am-InGaZnO<sub>4</sub>, Zn atom (bonded to 5 O; 2.51 Å from the defect) at interstitial H (charge +1; as a hydroxyl; nearest metals Ga at 2.4 Å, Zn at 2.5 Å, Zn at 2.7 Å, Zn at 2.8 Å and Ga at 3.0 Å)
functional: HSE06 on r²SCAN geometries
remark: such values missed their lab check; a learned potential made the glass
⁶⁷Zn quadrupole coupling constant (C_Q): 27.8 MHz